Calculated properties

Ta5Ga3 (I4/mcm) was studied in r²SCAN, where its linear thermal expansion coefficient α_a at 300 K equals 6.2 ×10⁻⁶ K⁻¹, its linear thermal expansion coefficient α_b at 300 K equals 6.2 ×10⁻⁶ K⁻¹ and its c-axis CTE at 300 K equals 9.7 ×10⁻⁶ K⁻¹.
Within r²SCAN, In4SnS8 (R3m) is found to have a total (electronic + ionic) dielectric constant of 13.